Simulation summary

[RPBE on rescaled r2SCAN geometries] aluminium (Fm-3m), brittle cleavage along a (111) sheet of Mg solutes occupying Al lattice sites, 3.63 Mg per nm² or 1 per 4 primitive cells of the plane, neutral cell, cut between atomic planes 2.30 Å apart (remark: not checked against measurements): change in unrelaxed cleavage energy per Mg atom with respect to the pristine crystal = -0.21 eV, maximum traction under rigid separation (estimated at the r2SCAN peak-traction opening) = 9.97 GPa, relative change in cohesive strength vs. the pure crystal (estimated at the r2SCAN peak-stress separation) = -7.8 %